Calculations on a surface Si atom (bonded to H and 2 Si, and to C of the adsorbate; 0.1 Å above the adsorbate-free surface's top heavy atom; one of 2 alike) beside reacted CO (inserted into a surface Si-Si bond) on (2×1)-reconstructed Si(100) surface with each dimer atom capped by one H (surface coverage 0.85 nm⁻²) with r2SCAN on r2SCAN+rVV10 geometries (remark: other products may be lower) yield a Bader charge of Si (ground state) of 1.27 e and a Bader charge of Si (with the core hole, counting its charge) of -0.10 e. Calculations on the P-vacancy pair (P_Si–V_O) in α-quartz silicon dioxide (charge state +1) with r²SCAN yield a Bader charge of Si (one atom 3.2 Å from the defect's centre) of 3.23 e, a Bader charge of O (mean over 3 atoms 3.4 Å from the defect's centre) of -1.61 e, a Bader charge of Si (one atom 3.5 Å from the defect's centre) of 3.23 e, a Bader charge of Si (one atom 3.6 Å from the defect's centre) of 3.23 e, a Bader charge of O (one atom 3.8 Å from the defect's centre) of -1.62 e and a Bader charge of Si (one atom 4.0 Å from the defect's centre) of 3.24 e.